DFT results

vacant N site with F introduced at the defect near the boundary between Si₃N₄ and (001)-oriented Si, 0.3 Å into the amorphous Si3N4 from interface 1 by hybrid DFT (HSE06) (remark: one site in one model; a nearby site is lower; a lower state of another sort isn't counted; the defect moves or rebonds away from this site; includes a wider rearrangement of the stack; not checked against measurements) → fluorine binding energy (positive when bound, relative to the free atom) for a charge-conserving reaction at q = +1 7.22 eV, BE relative to gas-phase atomic F (EF − EV = 0 in Si, positive = favorable binding) 7.59 eV
O dangling bond (backed by one Si) with added F near the interface of SiO2 on Si0.75Ge0.25(001) strained to Si, 5.4 Å into the amorphous SiO2 from interface 1 by HISS (remark: one site in one model; the site was built around H, so may be tight; a lower structure may be missing; the passivant doesn't stay bonded at the defect; the defect moves or rebonds away from this site; not checked against measurements) → fluorine binding energy (positive when bound, relative to the free atom) for a charge-conserving reaction at q = -1 2.36 eV, binding energy (BE) relative to gas-phase atomic F (EF − E_VBM = 0 in Si₀.₇₅Ge₀.₂₅, positive means bound) 2.36 eV, binding energy relative to an isolated F atom with the Fermi level at midgap of Si₀.₇₅Ge₀.₂₅ (positive = bound) 2.36 eV, fluorine binding energy referenced to the isolated atom in the n-type limit (Fermi energy at the CBM of Si₀.₇₅Ge₀.₂₅, positive if favorable) 2.36 eV
V_As–F complex near the interface of Al₂O₃ with As-terminated GaAs(001), 0.7 Å into the GaAs from interface 1, the upper As-terminated (001) face of GaAs against Al2O3 by HISS (remark: one site in one model; the defect moves or rebonds away from this site; includes a wider rearrangement of the stack; its depth differs with its charge; not checked against measurements) → fluorine binding energy (positive when bound, relative to the free atom) for a charge-conserving reaction at q = +1 5.73 eV, fluorine binding energy (positive when bound, relative to the free atom) for a charge-conserving reaction at q = 0 6.73 eV, binding energy (BE) relative to gas-phase atomic F (EF − E_VBM = 0 in GaAs, positive means bound) 6.54 eV
O vacancy with added F near the amorphous HfO₂/amorphous SiO₂ interface, 1.5 Å into the amorphous SiO2 from interface 1 by DFT (r2SCAN) (remark: one site in one model; not checked against measurements) → fluorine binding energy (positive when bound, relative to the free atom) for a charge-conserving reaction at q = +1 6.98 eV, fluorine binding energy (positive when bound, relative to the free atom) for a charge-conserving reaction at q = 0 5.19 eV, binding energy with respect to atomic F (positive = exothermic binding) at EF = EV of amorphous HfO₂ 3.92 eV, dissociation energy for release of a free F atom, EF at midgap of a-HfO₂ 6.15 eV, energy required to remove the F atom to a free atom, with the Fermi level at the CBM of amorphous HfO₂ 5.19 eV
an O vacancy with added F near the interface of HfO2/SiO2 on Si(001), 0.1 Å into the amorphous SiO2 from interface 1, the upper (001) face of Si against SiO2 by hybrid DFT (HSE06) (remark: one site in one model; not checked against measurements) → fluorine binding energy (positive when bound, relative to the free atom) for a charge-conserving reaction at q = 0 3.69 eV, fluorine binding energy (positive when bound, relative to the free atom) for a charge-conserving reaction at q = -1 5.97 eV, BE relative to gas-phase atomic F (EF − EV = 0 in Si, positive = favorable binding) 4.64 eV, energy required to remove F as a free atom with EF at the center of the Si bandgap 4.08 eV, fluorine binding energy referenced to the free atom for a Fermi level at the silicon conduction band edge (positive when bound) 3.97 eV